Computed values

C in Fd-3m, (111) cleavage through a layer of interstitial H, 36.48 H per nm² or 2 per primitive cell of the plane, neutral cell, cut between atomic planes 1.54 Å apart, with H on the relaxed surface after cleaving
functional: r2SCAN meta-GGA
remark: may be a surface state
E_vac − E_HOMO for the surface with H: 3.61 eV

NiGe in Pnma, MnP-type structure, axes b < a < c, in shear on (101) along [010], other stresses relaxed
functional: r2SCAN meta-GGA
remark: this method missed its lab check; the structure may change to another form before the highest stress; the functionals may not fail in the same way
ideal shear strength (ISS) taken as the first peak in true stress: 9.92 GPa
ratio of ideal shear strength to shear modulus: 0.101

theta-Al2O3, magnesium substituting for aluminum complexed with an interstitial hydrogen atom, charge -1, spin 1/2, on the Al site with 6 O at a mean 1.93 Å, about C1 symmetry, nucleus: O with 3 Al at 1.78 to 1.87 Å, 2.25 Å from the atom with the most spin
functional: r2SCAN on HSE06 geometries
remark: this charge is never the stable one
e²qQ/h for ¹⁷O: 2.83 MHz
∫(ρ↑ − ρ↓) dV over the atom's Voronoi cell: 0.039 electrons

polar orthorhombic (Pca21) Hf0.5Zr0.5O2 with Sr on 3.12% of the cation sites and compensating vacancies on 1.56% of the O sites, (111) film at -1% biaxial strain, one quasi-random Zr16Hf15SrO63 cell, uniform polarization reversal through the tetragonal structure
functional: r2SCAN+rVV10
V/N_cation at the transition state: 33.55 Å^3
calculated energy band gap (at the transition state): 4.17 eV

HfSiO4 in I41/amd, Ti on Hf's site next to a vacancy of Si, charge -1, spin 1/2, about C2v symmetry, nucleus: Si with 4 O at 1.62 to 1.64 Å, 3.36 Å from the atom with the most spin, mean of 2 alike
functional: HSE06 hybrid DFT
remark: the isotropic part lacks core polarization
²⁹Si isotropic hyperfine coupling constant: 0.18 MHz
²⁹Si dipolar hyperfine coupling T (A∥ = a_iso + 2T): -0.38 MHz

SiH4(ad) → SiH3(ad) + H(ad) on Co/Si-terminated CoSi(100) precovered with 13.7 × 10¹⁴ Si atoms/cm², 1.17 nm² cell
functional: rev-vdW-DF2
remark: this method missed its lab check on clean surfaces' barriers
activation energy from the adsorbed reactant: 0.68 eV
reverse reaction barrier with respect to separately adsorbed products: 1.68 eV
transition-state energy referenced to the vapor-phase reactant: 0.41 eV

the gas-phase protolysis SiI(CH3)3 + HI → SiI2(CH3)2 + CH4
functional: CCSD(T)//ωB97X-D3(BJ)
remark: the same calculation in ωB97M-V missed its lab check on activation energies; its basis overbinds saddles with such heavy atoms, so the barrier is probably too low
activation enthalpy ΔH‡ at 298 K for the singlet pathway from isolated reactants: 158.1 kJ/mol

monoclinic HfO2, carbon substituting for oxygen complexed with tin substituting for hafnium, on the O site with 4 Hf neighbours at a mean 2.20 Å, net spin 1 μB at charge -1 and 0 μB at charge -2
functional: HISS
remark: one charge is never the lowest (negative U)
configuration coordinate displacement ΔQ for the -1/-2 transition: 2.46 amu^½ Å
ΔR_max between charge states -1 and -2: 0.10 Å

(0001)-oriented β-Si3N4 with 6.0 NH2 and 6.0 NH surface species per nm², band of the rock of NH2 bonded to two Si (one mode per cell) at the reacting site after the step N-H* + MoF6 → N-MoF5* + HF, 1.5 nm² cell
functional: DFT (PBEsol)
remark: not checked against measurements; other bonds also changed, which the equation doesn't show; the product may have lower forms
per-cell infrared absorption intensity for light polarized normal to the surface: 4.7 km/mol

reaction C2H5* + O* → CH3CH* + OH* on the Rh(100) surface
functional: r2SCAN+rVV10//rev-vdW-DF2
remark: the same calculation in rev-vdW-DF2 missed its lab check
activation energy relative to the separately adsorbed reactants: 0.94 eV

x = 1.5 composition of a-SiOₓ modeled by Si44O66, one He atom
functional: r2SCAN on r2SCAN+rVV10 geometries
remark: not checked against measurements; the glass is a bond-switching model
insertion energy at the most favorable site (from the gas phase, negative when bound, median across 5 cells): 0.00 eV

MgO in Fm-3m, scandium substituting for magnesium complexed with titanium substituting for magnesium, charge +1, spin 1, about C2v symmetry, nucleus: Sc with 6 O at 2.10 to 2.13 Å, part of the defect, 2.88 Å from the atom with the most spin
functional: DD-PBE0 on HSE06 geometries
remark: not checked against measurements
eQV_zz/h at the ⁴⁵Sc nucleus: -3.84 MHz

TiO2 (amorphous), reaction Ti-O + H2S → Ti-SH + H-O of one molecule with one Ti-O bond, at one 2.08 Å bond picked for a low transition state and for a low product, with the attacked Ti bonded to 5 O, and the leaving O to 2 Ti at an angle of 143° to the bond, in the product
functional: r2SCAN+rVV10
remark: a learned potential made the glass; other bonds change too; the attacked bond doesn't fully break
net charge on the attacked Ti by Bader partitioning: 2.28 e
Bader effective charge of the departing O atom: -1.26 e
Bader charge of the sulfur from the molecule: -0.46 e
AIM charge on the hydrogen atom being transferred: 0.66 e

a-Ta2O5 (4.7 OH/nm²), C atom (in C6H18N3Zr; bonded to 3 H and N; one of 6 alike) of the adsorbed product of the step O-H* + Zr(NMe2)4 → O-Zr(NMe2)3* + HNMe2, coverage 0.79 per nm²
functional: r2SCAN ΔSCF on r2SCAN+rVV10 geometries
remark: not checked against measurements; one small patch, and a learned potential made the glass; the surface is metastable, as it has a lower form; the product may have lower forms
C 1s core-level binding-energy shift relative to C bonded to 3 H and N in gaseous Zr(NMe2)4, averaged over 8 such atoms: -0.72 eV
initial-state part of the C 1s shift (relative to C bonded to 3 H and N in gaseous Zr(NMe2)4, a mean over 8 such atoms): 0.35 eV
C 1s CLS, final-state part, vs. C bonded to 3 H and N in Zr(NMe2)4(g), 8-atom average of such atoms: -1.07 eV

A-La2O3, nitrogen substituting for oxygen complexed with a missing lanthanum atom, charge -3, spin 1/2, on the O site with 6 La at a mean 2.73 Å, about C1 symmetry, nucleus: La with 6 O at 2.38 to 2.75 Å and 1 N at 2.74 Å, 2.74 Å from the atom with the most spin, mean of 2 alike
functional: HSE06 hybrid DFT
remark: the isotropic part lacks core polarization
isotropic HFCC for lanthanum-139: -15.2 MHz
b(¹³⁹La) (A∥ = a_iso + 2b): 1.65 MHz

the gas-phase dissociation MoCpMe(CO) → MoMe(CO) + Cp
functional: CCSD(T)//ωB97X-D3(BJ)
remark: not checked against measurements; some of this molecule's thresholds have a large triples correction; a ground state's spin is unsure
D_0: 4.08 eV